Computed values

According to PBEsol on rescaled r²SCAN geometries, the N-S pair (interstitial N and S on Mo's site) in Mo (space group Im-3m) (108-site supercell, 2.84 Å apart, sharing no host neighbours, N beside 5 Mo) (remark: not checked against measurements; the interaction reaches far, so further shells and periodic images may matter) has a binding energy of the complex (positive if association is favoured) of 0.514 eV.

According to harmonic transition-state theory on RPBE//rev-vdW-DF2, the reaction Ru(Me-amd)2(CO)2* → Ru(CH3NC(CH3)NCH2)(Me-amd)(CO)2* + H* on Ru(10-15) precovered with 10.6 B per nm² (1.69 nm² cell, Me-amd: N,N'-dimethylacetamidinate) (remark: the surface itself rearranges; a bond is so stretched that an adsorbate may be little more than its pieces; the barrier may be far too high, as the path may not begin at the reactant's lowest pose; the search may have missed a lower arrangement of the layer; may be too fast, as any rise to the separated fragments isn't counted) has a log10 k$_{fwd}$ (s⁻¹) at 200 °C of 5.9, a log10 k$_{fwd}$ (s⁻¹) at 300 °C of 7.0 and a log10 k$_{fwd}$ (s⁻¹) at 400 °C of 7.8.

According to RPBE//rev-vdW-DF2, Rh(CH2CHCH2) adsorbed on Al/Rh-terminated RhAl(110) precovered with 11.9 Al per nm² (1.01 nm² cell) (remark: the same calculation in rev-vdW-DF2 missed its lab check on clean surfaces; it binds differently on the clean surface) has a shift in adsorption energy vs. the clean surface (positive if weaker) of -2.19 eV.

According to r²SCAN on HSE06 geometries, a defect pair of substitutional Ti on the Si site and an O interstitial defect in 4H-SiC (4H polytype, charge +1, spin 1/2, on the quasi-cubic site of Si, about Cs symmetry, nucleus: Si with 1 O at 1.69 Å and 3 C at 1.83 to 1.86 Å, 2.67 Å from the atom with the most spin) (remark: the isotropic part lacks core polarization) has a Fermi-contact hyperfine coupling a for silicon-29 of -22.5 MHz and a b(²⁹Si) (A∥ = a + 2b) of -3.81 MHz.

According to optB88-vdW on rev-vdW-DF2 geometries, an ordered monolayer of the phosphonic acid C4H11O3P (R-PO(OH)2 → RPO3H* + ½ H2, R = butyl) on bare (100)-oriented ZrN surface (4.77 molecules per nm², 1 per cell) (remark: not checked against measurements; noisy by about 0.05 eV) has a work function of the bare surface of 2.71 eV.

According to PBEsol, α-In$_{2}$Se$_{3}$-type AlGaSeTe$_{2}$ monolayer, atomic planes Te/Al/Se/Ga/Te from bottom to top (the polar form is the one with its fourfold metal below, in a form with sixfold metals and the middle anion centred (AbCaB), on its own relaxed lattice) (remark: not checked against measurements; the gap closes away from the polar form, so it's sensitive to the k-mesh; the polar form is unstable) has a ΔE$_{tot}$ w.r.t. the polar polymorph of 127.17 meV per 5-atom cell.

According to r²SCAN with semicore states, an O atom (bonded to 2 In and 1 Zn at 1.97 to 2.13 Å) in amorphous InGaZnO_x (In/Ga/Zn molar ratio 4/1/1) (defect-free, quenched sample 7) (remark: such values missed their lab check; a learned potential made the glass) has a ¹⁷O NMR quadrupolar coupling parameter C_Q of 5.34 MHz.

At the PBEsol ΔSCF on r²SCAN+rVV10 geometries level, a C atom (bonded to 3 H and N; one of 8 alike) of intact adsorbed Hf(NMe2)4 on Ir(111) (clean surface) (coverage 0.98 per nm²) (remark: not checked against measurements) shows a core-level C 1s binding-energy shift (relative to C bonded to 3 H and N in gaseous Hf(NMe2)4, a mean over 8 such atoms, after adding the adsorbate-free surface's work function) of -0.65 eV.

At the r2SCAN level, GB diffusion of Ti in the Σ5 (210)[001] symmetric tilt GB of fcc Rh (remark: this method missed its lab check) shows an activation enthalpy of diffusion in the [001] direction, including any defect formation enthalpy of 2.00 eV, an activation enthalpy of diffusion in the [1-20] direction, including any defect formation enthalpy of 2.31 eV, an activation energy difference relative to bulk diffusion, along the easiest direction of -1.72 eV and a lowest grain-boundary diffusion activation energy relative to bulk, including the segregation energy of -1.79 eV.

According to r²SCAN+rVV10, the reaction Si-C + HBr → Si-Br + H-C of one molecule with one Si-C bond in amorphous SiOCN network in which 11% of the atoms are hydrogen (simulation cell Si$_{40}$O$_{40}$N$_{18}$C$_{10}$H$_{14}$) (at one 1.88 Å bond picked as typical, with the attacked Si bonded to 2 O, 1 N and 1 C, and the leaving C to 2 H and 2 Si at angles of 106°, 106° and 129° to the bond) (remark: barely checked against measurements; the glass is a bond-switching model; probably about 0.2 eV too low, to judge by coupled cluster on molecules) has an energy of the activated complex relative to the free gas and the bare glass of 1.61 eV and a ΔE‡ relative to the molecule's lowest minimum beside the bond of 2.16 eV.

According to a mean-field microkinetic model on optB88-vdW//rev-vdW-DF2 (worse than guessing on published processes), thermal ALD of ZrSi$_{2}$ on Si-terminated ZrSi$_{2}$(021) (axes c < a < b) from ZrF$_{4}$, then SiH$_{3}$Cl (doses: 10 Pa for 2 s then 100 Pa for 10 s, with 5 s purges) (remark: this model missed its lab check; some by-products' volatility is assumed) has an onset temperature of the ALD window in a scan from 50 to 400 °C of 350 °C and a top of the ALD temperature window over a 50 to 400 °C sweep of 400 °C.

At the HSE06 level, tetragonal (P42/nmc) Hf0.5Zr0.5O2 with Ga on 9.38% of the cation sites and P on 9.38% of the cation sites (stress-free, one quasi-random Hf13Zr13Ga3P3O64 cell) (remark: not checked against measurements; the tetragonal cell is distorted, and is tetragonal only on average) shows a smallest of the three pseudocubic lattice parameters of 5.060 Å, a b$_{pc}$ (a$_{pc}$ ≤ b$_{pc}$ ≤ c$_{pc}$) of 5.062 Å and a largest of the three pseudocubic cell lengths of 5.181 Å.

At the r²SCAN+rVV10 level, monolayer SnGeSSe in the SnS structure (Ge, Se above, Sn, S below) (uniform polarization reversal at fixed lattice, s is the path length over all atoms) (remark: not checked against measurements) shows a ΔE at s = 1.4 Å relative to the starting configuration of 176.5 meV per 4-atom cell, a ΔE at s = 1.57 Å relative to the starting configuration of 48.1 meV per 4-atom cell and a ΔE at s = 1.74 Å relative to the starting configuration of 0.1 meV per 4-atom cell.

According to DD-PBE0 on HSE06 geometries, a defect pair of substitutional Cl on the O site and substitutional Hf on the Al site in sapphire (Al$_{2}$O$_{3}$) (charge +1, spin 1/2, about C1 symmetry, nucleus: Hf with 5 O at 2.00 to 2.22 Å and 1 Cl at 2.37 Å, part of the defect and with the most spin) (remark: hardly checked against measurements for such a metal; the orbital term is left out, and may be large; the isotropic part lacks core polarization) has a ¹⁷⁷Hf isotropic hyperfine parameter a$_{iso}$ of -77.0 MHz and a ¹⁷⁷Hf anisotropic hyperfine parameter b (A∥ = a + 2b) of -18.2 MHz.

At the HSE06 on r²SCAN+rVV10 geometries level, polar orthorhombic ZrO$_{2}$ (space group Pca2₁) ((011) film at -3% biaxial strain, uniform polarization reversal with the polar and spacer layers swapping roles) (remark: not checked against measurements) shows a ferroelectric switching barrier of 25.2 meV per formula unit.

According to rev-vdW-DF2, the reaction Al(Me-amd)(CH3)* → Al(Me-amd)* + CH3* on Al-terminated Ni2Al3(10-11) (Me-amd: N,N'-dimethylacetamidinate) (remark: this method puts whole depositions too far uphill) has a ΔE of reaction with adsorbates at infinite separation of 0.25 eV.

At the optB88-vdW//rev-vdW-DF2 level, the reaction Si3H8* → SiH3SiHSiH3* + H* on Co/Si-terminated CoSi(100) precovered with 2.6 acac per nm² (1.56 nm² cell, acac: acetylacetonate) (remark: not checked against measurements; an adsorbate has partly split; it may split as it lands) shows a ΔE of reaction with adsorbates at infinite separation of 0.11 eV.

According to r²SCAN ΔSCF, a Ga atom (with a share of the trapped electrons; neighbours O at 1.89, 1.90 and 1.93 Å; nearest metal Ga at 2.52 Å; 4.05 Å from the defect) at an O vacancy holding one H (charge -1; as H on metal; the missing O was bonded to 3 Ga; nearest metals Ga at 2.0 Å, Ga at 2.0 Å, Ga at 2.6 Å, Ga at 2.7 Å and Ga at 3.0 Å) in Ga$_{2}$O$_{3}$ with an amorphous structure (remark: not checked against measurements; a learned potential made the glass; metals trap two of the electrons; without the cell's charged background, about 0.2 eV higher per unit of positive charge) has a Ga 2p binding energy relative to the average for gallium in the defect-free film of -0.71 eV.

At the DD-PBE0 on HSE06 geometries level, a defect pair of substitutional Zn on the Sn site and the O vacancy in cassiterite (SnO$_{2}$) (charge +1, spin 1/2, about Cs symmetry, nucleus: Zn with 4 O at 1.93 to 2.07 Å, part of the defect, 2.3 Å from the atom with the most spin) shows a ⁶⁷Zn electric quadrupole coupling e²qQ/h of 26.7 MHz and an integrated spin magnetization in the atom's Voronoi volume of -0.004 electrons.

According to HSE06 on r²SCAN geometries, a Ga atom (bonded to 4 O; 3.40 Å from the defect) at interstitial H (charge +1; as a hydroxyl; nearest metals Ga at 2.5 Å, Zn at 2.5 Å, Zn at 2.6 Å, In at 2.8 Å and Ga at 3.0 Å) in amorphous InGaZnO_x (In/Ga/Zn molar ratio 1/2/1) (remark: such values missed their lab check; a learned potential made the glass) has a C_Q(⁷¹Ga) of 15.2 MHz.

According to r2SCAN, an O atom (bonded to 2 In, 1 Ga and 1 Zn; 2.69 Å from the defect) at an O vacancy holding one H (charge -1; as H on metal; the missing O was bonded to 1 In, 1 Ga and 1 Zn; nearest metals In at 1.8 Å, Zn at 2.1 Å, Ga at 2.3 Å, In at 3.2 Å and In at 3.3 Å) in amorphous InGaZnO_x (In/Ga/Zn molar ratio 2/3/1) (remark: not checked against measurements; a learned potential made the glass; it may ionize in a larger cell; metals trap two of the electrons, and in HSE06 such forms are almost never as stable as charge +1; includes a lasting rearrangement of the glass; without the cell's charged background, about 0.2 eV higher per unit of positive charge; with the core hole its sign may differ) has an initial-state chemical shift of the O 1s binding energy from its mean in the defect-free film of -0.36 eV and an initial-state oxygen 1s core-electron binding energy minus that of the same atom without the defect of 0.02 eV.

At the RPBE//rev-vdW-DF2 level, SiHCl2 adsorbed on Ni-terminated δ-Ni2Si(100) (axes b < a < c) precovered with 13.4 Si per nm² (1.05 nm² cell) (remark: the same calculation in rev-vdW-DF2 missed its lab check on clean surfaces; the surface itself rearranges) shows a formation energy referenced to gas-phase HCl, SiH$_{4}$ and H$_{2}$ of -1.90 eV and a shift in adsorption energy vs. the clean surface (positive if weaker) of 0.43 eV.

At the r²SCAN ΔSCF on r²SCAN+rVV10 geometries level, a surface N atom (bonded to 5 Ti, and to Al of the adsorbate; level with the adsorbate-free surface's top heavy atom) beside the adsorbed product of the step AlMe2Cl → AlMeCl* + Me* on TiN(100) (clean surface) (coverage 0.86 per nm²) (remark: its lab check passed, but had no case like this; the program warned about the relaxation's electronic state; the product may have lower forms) shows a N 1s core-level binding energy (CLBE, Fermi-level reference, aligned to one measured peak) of 397.08 eV, a ΔBE(N 1s) vs. the substrate peak of -0.13 eV, an initial-state part of BE(N 1s) − BE(substrate N 1s) of -0.16 eV and a final-state term of ΔE$_{B}$(N 1s) relative to the substrate peak of 0.03 eV.

According to B3LYP-D4/C-PCM, HO$_{2}$⁻ oxidation of the Si–H bond in SiH(NH$_{2}$)$_{2}$-H in water (cluster model of H-rich nitride or polysilazane) (3 further explicit waters, etchant at 1 mol/L, multistep oxidation) (remark: this method missed its lab check; probably overstates the barrier, as another protonated group would leave first) has a Gibbs free energy increase at 25 °C between the two points that define the ωB97M-V barrier of 61.5 kJ/mol.

At the HSE06 level, a 4H-decorated Si vacancy near the Si$_{3}$N$_{4}$/Si(001) interface (3.8 Å into the Si from interface 1) (remark: one site in one model) shows a total spin magnetic moment (q = +1) of 1 Bohr magnetons and a Hirshfeld spin population of the most spin-polarized atom, Si, charge state +1 of 0.49 Bohr magnetons.

According to r2SCAN, a defect pair of substitutional B on the Al site and substitutional S on the N site in AlN (aluminum nitride) (charge -1) (remark: such values missed their lab check, which had only other elements) has an Al 2p binding energy shift relative to defect-free bulk in the initial-state approximation (single atom 2.8 Å from the defect centre) of -0.07 eV, an average initial-state Al 2p core-level shift (CLS, binding-energy scale) from pristine bulk for 2 atoms in the shell 3.0 Å from the defect center, lower in value of the shell's 2 environments of -0.30 eV, an initial-state chemical shift of the aluminum 2p binding energy, referenced to the perfect lattice, for the atom with the higher value of 2 distinct kinds lying 3.0 Å from the centre of the defect of -0.21 eV, an average initial-state Al 2p core-level shift (CLS, binding-energy scale) from pristine bulk for 2 atoms in the shell 3.3 Å from the defect center, lower in value of the shell's 2 environments of -1.04 eV, an Al 2p BE(defective) − BE(pristine), initial state only, 2-atom mean for the higher-valued of 2 kinds of site at 3.3 Å from the defect centre of -0.54 eV and an Al 2p binding energy shift relative to defect-free bulk in the initial-state approximation (single atom 4.7 Å from the defect centre) of -0.61 eV.

According to r2SCAN, an O atom (bonded to 2 In and 2 Ga; 3.28 Å from the defect) at an O vacancy (charge 0; the missing O was bonded to 1 In and 2 Ga; nearest metals Ga at 1.6 Å, Ga at 1.8 Å, In at 2.5 Å, Ga at 3.0 Å and Zn at 3.2 Å) in amorphous InGaZnO_x (In/Ga/Zn molar ratio 1/3/2) (remark: such values missed their lab check; a learned potential made the glass) has a ¹⁷O NMR quadrupolar coupling parameter C_Q of 3.32 MHz and a η (EFG) of 0.69.

According to r²SCAN+rVV10, HfO$_{2}$:Sr (Pca2₁, 6.25% cation-site substitution, 3.12% of O sites vacant for charge balance) ((001) film at 0% biaxial strain, one quasi-random Hf30Sr2O62 cell, uniform polarization reversal with the polar and spacer layers swapping roles) (remark: this method missed its lab check; real films switch at far lower fields) has a forward intrinsic coercive field (maximum-slope estimate from the switching path) of 9.2 MV/cm and an intrinsic switching field from the maximum slope of the energy path, backward of 5.8 MV/cm.

At the LDA + Kubo-Greenwood on PBEsol geometries level, amorphous solid Mo$_{45}$N$_{30}$O$_{25}$ (melt-quenched, atoms at rest) (remark: the same calculation in r2SCAN missed its lab check on glasses; the true value may be far higher, owing to localization; a learned potential made the glass) shows a ρ(T → 0) of 320 uOhm cm.

According to LAK on r²SCAN geometries, an O atom (bonded to 2 Ga and 1 Zn; 2.84 Å from the defect) at interstitial H (charge -1; as H on metal; nearest metals Zn at 1.7 Å, Zn at 1.8 Å, Ga at 3.0 Å, Ga at 3.1 Å and Ga at 3.1 Å) in non-crystalline Ga-Zn oxide of metal composition Ga:Zn = 1:1 (remark: such values missed their lab check; a learned potential made the glass; usually not the lowest form at this charge) has a ¹⁷O NMR quadrupolar coupling parameter C_Q of -4.86 MHz.

At the rev-vdW-DF2 on r²SCAN+rVV10 geometries level, the reaction P=O + H2 → P(H)-OH of one molecule with one P=O bond in phosphorus-doped oxide (PSG) with 1 P per 8 Si (Si$_{32}$P$_{4}$O$_{74}$ cell) (at the bond with the lowest transition state found) (remark: barely checked against measurements; the glass is a bond-switching model; probably about 0.2 eV too low, to judge by coupled cluster on molecules) shows a ΔE‡ relative to the molecule's lowest minimum beside the bond of 1.58 eV.

At the r²SCAN+rVV10 level, the band of the Si-O stretch of OH bonded to Si (one mode per cell) at the reacting site after the step O-H* + Ir(EtCp)(cod) → O-Ir(cod)* + EtCpH (cod = 1,5-cyclooctadiene) on alpha-cristobalite SiO$_{2}$ (101) surface carrying 4.9 × 10¹⁴ single silanols/cm² (1.6 nm² cell) (remark: the product may have lower forms) shows an average interatomic distance in the bonds that stretch of 1.627 Å and a Cartesian force constant of the bonded pair projected onto the bond axis of 26.4 eV/Å².